First-principles data

tetragonal MgHf₂Sn (P4/mmm, no. 123); DFT (LDA); DOS within ~0.2 eV of EF: 0.820 states/eV per atom; avg. Fermi velocity vF: 4.159 10⁵ m/s
rhombohedral bismuth selenide (R3̄m, no. 166), -1.5% [0001] uniaxial strain; DFT (LDA); lowest Γ-point phonon frequency excluding acoustic modes (imaginary reported as negative): 47.28 cm^-1
monoclinic Cs₂Al₂P₂S (C2/m, no. 12), (001) biaxial strain, ε = +2%; PET-OMat-S (machine-learned potential) (remark: without LO-TO splitting); highest-frequency Γ mode without LO–TO splitting: 402 cm^-1
cubic VMnGa₂ (F4̄3m, no. 216); MACE-MPA-0 (machine-learned potential); ΔHf: 0.02 eV atom⁻¹
Mg2CdZnTe4 (P-42m); DFT-PBEsol; ΔHf: -0.59 eV atom⁻¹
tetragonal Cu₂CdGeTe₄ (I4̄2m, no. 121), fixed Cu₂ZnGeTe₄ cell; MN15; calculated minimum vertical band gap: 2.152 eV
orthorhombic Cs₂Ag₂TiS₄ (C222, no. 21); HSE12s+SOC; calculated minimum vertical band gap: 3.241 eV; directionally averaged hole effective mass (harmonic mean): 0.820 m_0; modulus of rigidity (Hill average): 9.96 GPa; Hill-averaged Young's modulus: 25.98 GPa; Poisson's ratio (Hill): 0.305; longitudinal wave speed cL in a polycrystal: 2.908 km s⁻¹
O1-NiO2 (P-3m1); PET-MAD-S 1.6+D3(BJ) (machine-learned potential); cell volume per atom: 9.9 Å³ per atom
La3As2Bi (P-3m1); HISS; calculated energy gap: 0.00 eV
In3AlP3As (Amm2), -1.2% biaxial strain in the (010) plane; DFT (LDA); calculated minimum vertical band gap: 0.677 eV
tetragonal LaCoAl₅ (P4/mmm, no. 123), under 1.5 GPa pressure; M11-L; calculated energy gap: 0.00 eV
orthorhombic InBPAs (Pmm2, no. 25); PBEsol+D3(BJ); DOS within ~0.2 eV of EF: 0.205 states/eV per atom
rhombohedral Ba₂MgB₂O₆ (R3̄m, no. 166); SevenNet-l3i5+D3(BJ) (machine-learned potential); ΔHf: -2.85 eV atom⁻¹
trigonal GaAl₃N₃P (P3m1, no. 156); BEEF-vdW; ΔHf: -0.81 eV atom⁻¹
tetragonal Sc₂ZrTiAu₈ (I4/mmm, no. 139); DFT-HSE06; magnetic moment per atom: 0.09 Bohr magnetons per atom
rhombohedral Cd₂Be₂S₃Se (R3m, no. 160); DFT-r2SCAN; lowest Γ-point phonon frequency excluding acoustic modes (imaginary reported as negative): 31.95 cm^-1; mean electronic dielectric constant ε∞: 5.454; n∞ (orientational average): 2.335